Y3Cu2Ga (space group P21/m), no spin / r2SCAN / volume: 22 Å³ per atom
BeIn2S4 (space group I-42m) / HSE06 / computed least direct gap: 2.79 eV
AgInS4Zn2 (space group I-42m) / BSE on r2SCAN / linear dichroism of the S K edge: 0.05 Mb / depth of the S K edge's first peak under the conduction band by the Bethe-Salpeter equation: -2.3 eV
(110)-oriented Li4O5W surface (space group I4) / r2SCAN / surface energy: 0.6 J/m²
Ca2O4Zr (space group Pbam) / HSE06, with r2SCAN's spin-orbit correction / computed band gap in the photodiode: 5.47 eV
Ag2Al3Ca (space group P6/mmm) / r2SCAN / magnetic moment: 0.0 μB per atom
LaScNi2Si2 (space group P-3m1) / r2SCAN / density: 5.63 g/cm³ / energy above competing phases: -4 meV/atom / states at Fermi level: 0.41 per eV per atom
Sc4Ir2Pt (space group R-3m) / r2SCAN, intrinsic part, bands filled at 300 K / spin Hall conductivity in r2SCAN with the spin along its own flow: 77 ħ/e S/cm / spin Hall conductivity in r2SCAN: 108 ħ/e S/cm
In5Os2Zr4 (space group Pbam) / r2SCAN / density: 9.45 g/cm³ / energy above competing phases: 50 meV/atom / cohesive energy: 5.04 eV/atom / states at Fermi level: 0.49 per eV per atom
B2FeMn2 (space group P4/mbm) / r2SCAN, with independent particles / film's extinction coefficient k at 365 nm: 2.57 / film's refractive index n at 365 nm: 2.45
Cu2InGaTe4 (space group I-4) / r2SCAN+rVV10 / lattice thermal conductivity in its best direction at 300 K by the Boltzmann equation in r2SCAN: 8.69 W/(m K)
CaGeO3 perovskite (space group Pnma) / Boltzmann equation in r2SCAN / share of the lattice thermal conductivity that is tunnelling between modes in r2SCAN at 300 K: 9.30 % / ratio of the best direction's lattice thermal conductivity to the worst's at 300 K by the Boltzmann equation in r2SCAN: 1.10 / lattice thermal conductivity in its worst direction at 300 K by the Boltzmann equation in r2SCAN: 8.38 W/(m K) / mean width of the phonons, as a share of their frequency, in r2SCAN at 300 K: 2.0 % / mean lattice thermal conductivity at 300 K by the Boltzmann equation in r2SCAN: 8.83 W/(m K)
defect chalcopyrite CdGa2Se4 / PBEsol, with HSE06's band energies / acoustic phonons' share of the holes' resistance, to the nearest 5%: 5 % / momentum relaxation time of holes: 23 fs / hole mobility along c, where the crystal is tetragonal, trigonal or hexagonal: 37 cm²/(V s) / hole mobility from full matrix elements, along the best axis: 52 cm²/(V s) / size of the Seebeck coefficient with 10¹⁸ holes per cm³, by that model: 430 μV/K / holes' density-of-states mass on HSE06's bands: 0.67 mₑ
Bi2Pt3S2 (space group I213) / r2SCAN / magnetic moment: 0.0 μB per atom
GeO8Se2 (space group C2/c) / r2SCAN+rVV10 / bulk modulus: 22 GPa
(321)-oriented IrMo3 surface (space group Pm-3n) / r2SCAN / surface energy: 3.0 J/m²